The Mg_In-Mg_In complex in bixbyite indium sesquioxide (charge -1, spin 1/2, on the In site with 6 O at a mean 2.18 Å and the In site with 6 O at a mean 2.19 Å, about C1 symmetry, nucleus: In with 6 O at 2.12 to 2.27 Å, 2.27 Å from the atom with the most spin) was studied in HSE06 hybrid DFT (remark: this charge is never the stable one; the isotropic part lacks core polarization), where its isotropic hyperfine coupling constant a_iso for ¹¹⁵In equals -66.4 MHz and its axial hyperfine parameter b for indium-115 (with A∥ = a + 2b) equals -2.83 MHz.